Simulation summary

We ran r2SCAN+rVV10 on SnPSeS2 (Pc) and found that its magnetic moment is 0.00 μB per atom.

We ran r2SCAN+rVV10 on Ag3LiO2 (No. 72) and found that its shear modulus is 22 GPa and its Young's modulus is 61 GPa.